DFT results

When an O atom (bonded to 1 In and 3 Zn; 3.49 Å from the defect) at an O vacancy holding one H (charge +1; as H on metal; the missing O was bonded to 3 In and 1 Zn; nearest metals Zn at 2.0 Å, In at 2.3 Å, In at 2.4 Å, In at 2.8 Å and In at 2.8 Å) in amorphous multicomponent oxide with In, Ga and Zn cations in a mole ratio of 5:1:6 is calculated with HSE06 on r2SCAN geometries (remark: such values missed their lab check; a learned potential made the glass), the oxygen-17 quadrupolar coupling C_Q is -1.68 MHz.
When an interstitial Ni atom (Ni$_{\mathrm{i}}$) in hafnium carbide (#225) is calculated with RPBE on r2SCAN geometries (remark: not checked against measurements), the E$_{sol}$(Ni) vs. bulk Ni is 4.90 eV.
When the reaction O-H* + O-Ta(NMe2)4* → (O)2Ta(NMe2)3* + HNMe2 (later ligand exchange; following O-H* + Ta(NMe2)5 → O-Ta(NMe2)4* + HNMe2; the grafted Ta is bonded to two O and one OH of the surface) on hydroxylated monoclinic HfO$_2$(001), with 7.6 bridging OH per nm² (cell area 1.06 nm²) is calculated with r2SCAN+rVV10, the highest occupied level of the slab relative to the vacuum level before the reaction is -4.79 eV, the energy of the slab's lowest unoccupied state relative to the vacuum level before reaction is -1.82 eV and the out-of-plane dipole moment change per cell from the starting surface to the transition state (outward positive) is 0.01 e Å.
We ran r2SCAN with HSE06 band edges on K on the Sn site (K$_{\mathrm{Sn}}$) in zinc orthostannate (#91) (best-case growth conditions for incorporation, μ_K = -2.36 eV and μ_Sn = -3.41 eV with the elemental standard states as zero) (remark: not converged with the cell's size; not checked against measurements) and found that its formation energy at the VBM for charge state 0 is 6.70 eV.
When an ordered monolayer of the silanetriol C8H20O3Si (O-H* + R-Si(OH)3 → O-Si(OH)2R* + H2O, R = octyl) on hydroxylated monoclinic ZrO$_2$($\bar{1}$11) with 4.5 bridging OH per nm² is calculated with optB88-vdW on rev-vdW-DF2 geometries (remark: not checked against measurements; the silanes aren't cross-linked; a small difference, which magnifies errors; at one density or more, includes a rearrangement of the surface; at one density or more, protons moved, so the layer isn't quite the equation's product), the ΔE$_{rxn}$ per additional molecule for a coverage change from 2.25 to 4.51 nm⁻² (exothermic if negative) is -1.5 eV.
We ran r2SCAN on HSE06 geometries on Cd on the In site (Cd$_{\mathrm{In}}$) in bixbyite indium(III) oxide (#206) (charge 0, spin 1/2, on the In site with 6 O at a mean 2.19 Å, about C2 symmetry, nucleus: O with 1 Cd at 2.14 Å and 3 In at 2.19 to 2.24 Å, with the most spin, mean of 2 alike) (remark: in a test radical the isotropic part was over 25% off the all-electron value) and found that its ¹⁷O Fermi contact term is -36.2 MHz and its anisotropic ¹⁷O hyperfine coupling constant b (A∥ = a + 2b) is -34.9 MHz.
We ran BEEF-vdW on rev-vdW-DF2 geometries on an ordered monolayer of the alcohol C12H26O (R-OH → RO* + H*, R = dodecyl, H* on a surface anion) on bare GeO$_2$(110) in the rutile structure (molecular coverage 3.74 nm⁻², 2 per periodic cell) (remark: not checked against measurements; sensitive to the slab's thickness; protons moved, so the layer isn't quite the equation's product) and found that its monolayer formation energy per molecule from the uncoated substrate and the vapor (negative values favorable) is -1.88 eV.
When a V_Si–H complex near the interface of Si$_4$O$_5$N$_2$ on Si(001) (1.0 Å on the silicon side of interface no. 1) is calculated with HISS (remark: one site in one model; a nearby site is lower; a lower state of another sort isn't counted; the defect moves or rebonds away from this site; not checked against measurements), the energy required to remove the H atom to a free neutral atom at fixed defect charge -1 is 3.73 eV.
When an interstitial Cu atom (Cu$_{\mathrm{i}}$) in nickel disilicide (#225) is calculated with PBEsol on r2SCAN geometries (remark: not checked against measurements), the E$_{sol}$(Cu) vs. bulk Cu is 2.06 eV.
When a Ga atom (with a share of the trapped electrons; neighbours O at 1.87, 1.88 and 1.92 Å; nearest metal Ga at 2.41 Å; 2.88 Å from the defect) at interstitial H (charge -1; as a hydroxyl; nearest metals Ga at 2.6 Å, Ga at 2.7 Å, Ga at 2.8 Å, Ga at 2.9 Å and Ga at 3.0 Å) in amorphous oxide of In and Ga in the atomic ratio 1:5 is calculated with DFT (r2SCAN) (remark: a learned potential made the glass; metals trap two of the electrons, and in HSE06 such forms are almost never as stable as charge +1; includes a lasting rearrangement of the glass), the s-electron gain inside the atomic sphere vs. the same atom with no defect is 0.10.
When Si-O bond breaking by HF(aq) in SiO$_2$ modeled as a Si(OH)F$_2$-OSiH$_3$ cluster (1 further explicit water, etchant at 1 mol/L, associative path) is calculated with ωB97M-V/C-PCM//B3LYP-D4 (remark: this method missed its lab check), the relative Gibbs energy of the pre-reactive complex (25 °C, separated reactants as zero) is 23.4 kJ/mol, the ΔG at 25 °C from the separated reactants to the first transition state (Si–F bond formation with hydrogen transfer) is 55.0 kJ/mol, the ΔG for forming the first intermediate, an adduct, from the separate reactants at 25 °C is 55.3 kJ/mol, the Gibbs free energy of the second transition state (H transfer) relative to the separated reactants at 25 °C is 60.1 kJ/mol, the second-intermediate free energy referenced to the free reactants (adduct, 25 °C) is 16.1 kJ/mol and the free energy of the third transition state (2 hydrogen transfers) relative to the isolated reactants at 25 °C is 61.3 kJ/mol.
When Si(CH$_2$Cl)(CH$_3$)$_2$-OSiH$_3$ (cluster model of a silylated oxide or low-k film) undergoing Si-O bond cleavage by F⁻ in water (with 3 extra explicit water molecules and 1 M etchant, via an associative route) is calculated with PBE0-D3(BJ)/SMD//B3LYP-D4 (remark: this method missed its lab check), the relative Gibbs energy of the pre-reactive complex (25 °C, separated reactants as zero) is 34.2 kJ/mol, the Gibbs energy of activation Δ‡G for TS1 measured from the isolated reactants (formation of the Si-F bond, 25 °C) is 89.4 kJ/mol, the Gibbs free energy of the intermediate (adduct) relative to the separated reactants at 25 °C is 77.5 kJ/mol, the Gibbs energy at 25 °C of the second transition state, where the silicon–oxygen bond breaks, referenced to infinitely separated reactants is 87.5 kJ/mol and the product-complex free energy at 25 °C, referenced to the free reactants is 64.5 kJ/mol.
We ran RPBE//r2SCAN+rVV10 on the ligand transfer F* + Al(C2H5)3 → C2H5* + AlF(C2H5)2, which hands C2H5 to a top Si atom (originally bonded to 3 O and 1 F) on (101) surface of α-cristobalite SiO$_2$ with 4.9 F/nm² (1.63 nm² supercell) (remark: r2SCAN+rVV10 missed its lab check on barriers; a higher saddle may lie on the way) and found that its intrinsic barrier from the adsorbed state is 1.20 eV, its transition-state energy relative to the separated reactants is 1.57 eV, its reverse barrier from the adsorbed products is 1.75 eV and its max_(i<j) (E$_j$ − E$_i$) along the reaction path, including desorption is 1.57 eV.
We ran DFT (r2SCAN) on a Zn atom (bonded to 3 O; to 4 O without the defect; 2.38 Å from the defect) at interstitial H (charge -1; as a hydroxyl; nearest metals Zn at 2.2 Å, Zn at 2.4 Å, Ga at 2.4 Å, Zn at 2.7 Å and Zn at 2.8 Å) in amorphous multicomponent oxide with In, Ga and Zn cations in a mole ratio of 1:3:6 (remark: not checked against measurements; a learned potential made the glass; metals trap two of the electrons, and in HSE06 such forms are almost never as stable as charge +1; includes a lasting rearrangement of the glass; without the cell's charged background, about 0.2 eV higher per unit of positive charge; with the core hole its sign may differ) and found that its initial-state chemical shift of the Zn 1s binding energy from its mean in the defect-free film is 0.60 eV and its change in the atom's initial-state Zn 1s binding energy on introducing the defect is 0.86 eV.
When the band of the O-H stretch of OH bonded to Al (one mode per cell) at the reacting site after the step O-H* + HfCl4 → O-HfCl3* + HCl on OH-terminated α-Al$_2$O$_3$(1$\bar{1}$02) with 4.1 terminal OH nm⁻² and 4.1 bridging OH nm⁻² (1.2 nm² surface cell) is calculated with DFT (PBEsol) (remark: not checked against measurements; the product may have lower forms), the per-cell infrared absorption intensity for light polarized normal to the surface is 13 km/mol.
When a vacancy on the Si sublattice neighboring an interstitial C atom (V$_{\mathrm{Si}}$–C$_{\mathrm{i}}$) in palladium monosilicide (#62) is calculated with LAK + defect scattering theory (remark: not checked against measurements; another form may be the real one; only metastable, as the same atoms are lower as a pair), the orientationally averaged specific residual resistivity (dilute limit) is 36.9 μΩ cm per at.%.
When Mo on Ti's site in tetragonal SrTiO3 (I4/mcm) (net spin 0 μB at charge +2 and 1 μB at charge +1) is calculated with DD-r2SCAN (remark: depends on the cell's size; may include a distortion of the host itself; such values missed their lab check), the reorganisation energy λ for q = +2, starting at the q = +1 equilibrium geometry is 0.99 eV, the dimensionless Huang–Rhys coupling constant S for the defect relaxing in charge state +2 from its charge +1 geometry is 23, the ħΩ (charge +2, +2/+1 configuration coordinate) is 35 meV, the reorganisation energy λ for q = +1, starting at the q = +2 equilibrium geometry is 0.94 eV, the dimensionless Huang–Rhys coupling constant S for the defect relaxing in charge state +1 from its charge +2 geometry is 21 and the ħΩ (charge +1, +2/+1 configuration coordinate) is 37 meV.
When Ir on Si's site at the Frank partial of interstitial type in silicon (#227) (Burgers vector 1/3⟨111⟩, line along ⟨110⟩, fault plane (111), core structure: 5/7 ring, with every atom fourfold, one defect per 15.4 Å of line) is calculated with DFT (r2SCAN) (remark: not checked against measurements), the charge transition level ε(0/-1) at the dislocation core, relative to the bulk VBM is 0.33 eV, the charge transition level ε(+1/0) in the bulk, relative to the VBM is 0.45 eV and the charge transition level ε(0/-1) in the bulk, relative to the VBM is 0.76 eV.
We ran PBEsol on r2SCAN geometries on dissolved Os in Mo3Al (Pm-3n) (rich limits set by the pure elements or spontaneous vacancies, ignoring other compounds) (remark: the same calculation in r2SCAN missed its lab check; this route is in doubt) and found that its equilibrium activation energy for diffusion by the Mo vacancy mechanism, relative to its most stable site (Mo-rich limit) is 6.48 eV and its equilibrium activation energy Q for diffusion via Mo vacancies in the Al-rich limit, measured from its lowest-energy site is 6.16 eV.
When one Xe atom in a-GeS$_2$ is calculated with transition-state theory on rev-vdW-DF2 on r2SCAN+rVV10 geometries (remark: not checked against measurements; a learned potential made the glass; uncertain by an order of magnitude or more; a real film may be far more permeable; in some cells the barrier is only a lower bound for its path, or the top is approximate, as no saddle converged), the median log10 gas permeability over 5 cells (mol·m⁻¹·s⁻¹·Pa⁻¹, dilute limit, 25 °C) is -29.1, the median log10 gas permeability over 5 cells (mol·m⁻¹·s⁻¹·Pa⁻¹, dilute limit, 200 °C) is -23.7 and the median log10 gas permeability over 5 cells (mol·m⁻¹·s⁻¹·Pa⁻¹, dilute limit, 400 °C) is -20.9.
We ran rev-vdW-DF2 on Cl transfer to the surface (Ta(CH$_3$)$_3$Cl$_2$* → Ta(CH$_3$)$_3$Cl* + Cl*) on the Si-terminated TaSi$_2$(10$\bar{1}$2) slab with a preadsorbed I layer of 6.5 atoms nm⁻² (supercell area of 1.53 nm²) (remark: this method missed its lab check on clean surfaces' barriers; the surface itself rearranges; an adsorbed state may be short-lived; the saddle has no imaginary mode on a rigid slab; the layer rearranges into a higher form than its reference, and a lower one may exist; the search may have missed a lower arrangement of the layer; the saddle is mainly another motion than the bond's breaking) and found that its barrier height from the adsorbed reactant to the transition state is 1.75 eV.
We ran r2SCAN with HSE06 band edges on an interstitial Pt atom (Pt$_{\mathrm{i}}$) in corundum-type gallium(III) oxide (remark: a lower state may be missing; an unsure finite-size correction; a charge may not be stable; the guest may have taken a host atom's site) and found that its ZPL position for hole capture by a center of charge +3 is 2.63 eV, its Franck–Condon shift for hole capture at charge +3 is 1.72 eV and its PL FWHM (300 K, hole capture, initial charge +3) is 0.81 eV.
When an In atom (with a share of the trapped electrons; neighbours O at 2.11, 2.22 and 2.59 Å; nearest metal Zn at 2.64 Å; 3.1 Å from the defect) at interstitial H (charge -1; as a hydroxyl; nearest metals In at 2.6 Å, In at 2.6 Å, Ga at 2.7 Å, Ga at 2.8 Å and Ga at 3.0 Å) in amorphous In-Ga-Zn oxide (In:Ga:Zn = 1:2:1) is calculated with HSE06 on r2SCAN geometries (remark: such values missed their lab check, which had only other elements; a learned potential made the glass; metals trap two of the electrons, and in HSE06 such forms are almost never as stable as charge +1; includes a lasting rearrangement of the glass), the QCC C_Q for In-115 is -549 MHz and the EFG tensor asymmetry is 0.71.
When the reaction Al(CH3)F2* → Al(CH3)F* + F* on Al/Ru-terminated RuAl(110) is calculated with r2SCAN+rVV10//rev-vdW-DF2 (remark: the same calculation in rev-vdW-DF2 missed its lab check; the slab's lower magnetic state isn't used; the top lies below the separated reactants or products), the barrier height from the adsorbed reactant to the transition state is 0.45 eV and the transition-state energy referenced to the vapour-phase reactant is -1.55 eV.
When an interstitial N atom (N$_{\mathrm{i}}$) in C-type scandia is calculated with hybrid DFT (HSE06) (remark: the guest may have taken a host atom's site), the minimum N–Sc interatomic distance in charge state -3 is 1.98 angstrom.
We ran PBEsol on r2SCAN geometries on Cr on Al's site in ScAl (Pm-3m) (remark: not checked against measurements) and found that its Cr impurity formation energy, referenced to bulk Cr and bulk Al is 1.31 eV.
We ran DFT (PBEsol) on layered hexagonal GaN (flatness imposed) with an P content of 4.17% on the anion sublattice (Ga$_{48}$P$_2$N$_{46}$ periodic cell, no epitaxial constraint, relaxed lattice) (remark: the same calculation in HSE06 missed its lab check) and found that its theoretical energy gap (counting any defect levels) is 1.19 eV.
We ran optB88-vdW//rev-vdW-DF2 on HCl/Si-terminated NbSi$_2$(10$\bar{1}$2) with an O precoverage of 13.7 nm⁻² (supercell area of 1.53 nm²) (remark: the same calculation in rev-vdW-DF2 missed its lab check on clean surfaces; the surface itself rearranges; the layer rearranges into a lower form than its reference; an adsorbed state may be short-lived; only a state on top of the layer, and a chemisorbed one may have been missed; may include a further rebuilding of the surface) and found that its chemisorption or physisorption energy (negative if bound) is -0.30 eV.
When S trapped at a vacancy of Ti in Ti5Si3 (P63/mcm) (the lowest of the inequivalent Ti sites, S next to 5 Ti) is calculated with DFT (r2SCAN), the shortest sulfur-titanium distance is 2.35 angstrom and the off-centre distance of sulfur from the closest ideal titanium site (vacated) is 2.14 angstrom.
We ran LAK on r2SCAN geometries on Mo_Mg-doped MgZnO$_2$ (Pmc2_1, 3.12% of Mg sites, 6.6×10^20 cm^-3) (ordered alloy, periodic array of neutral dopants, at the undoped r2SCAN lattice, site symmetry 1, no spin-orbit coupling) (remark: not checked against measurements; another form is close in energy, and other methods may prefer it) and found that its electron–dopant coupling strength (RMS matrix element × cell volume, Δk = 0.56 Å⁻¹, 0.78 eV from the CB edge) is 68 eV Å³.
When gaseous MnH(CO) (name: carbonylhydridomanganese) is calculated with r2SCAN-D4//ωB97X-D3(BJ) (remark: not checked against measurements; this method's vertical and adiabatic electronic energies are in an impossible order, so at least one is poor), the vertical electron affinity is 0.74 eV and the adiabatic EA is 0.65 eV.
When Cu(P(CH3)3)(acac) adsorbed on Al-terminated θ-CuAl2(001) precovered with 10.9 Al per nm² (1.83 nm² cell, acac: acetylacetonate) is calculated with rev-vdW-DF2 (remark: this method missed its lab check on clean surfaces; the surface itself rearranges; an adsorbed state may be short-lived; it may split as it lands), the chemisorption or physisorption energy (negative if bound) is -3.04 eV.